First-principles data

Cd4Sn4Se5STe2 [I4mm] / BEEF-vdW (remark: doubtful: it includes the strain energy of another functional's geometry) / alloy formation enthalpy from the P4mm parent compounds Cd2Sn2Se3Te and Cd2Sn2S3Te: 2.536 meV atom⁻¹
Cd2Sn2SeS2Te [P4mm] / HSE06 (remark: doubtful: it includes the strain energy of another functional's geometry) / alloy formation enthalpy from the P4mm parent compounds Cd2Sn2Se3Te and Cd2Sn2S3Te: 8.173 meV atom⁻¹